## Na3Nd2ErTe6 [C2/m]
r2SCAN+rVV10 results
electron effective mass mn* (density of states): 1.2 m_e
conduction band effective density of states Nc at 300 K: 3.4e+19 per cm³
CB1–CB2 separation: 0.25 eV
effective mass of holes: 0.57 m_e
valence-band density-of-states effective mass: 1.1 m_e
300 K effective density of valence-band states NV: 2.8e+19 per cm³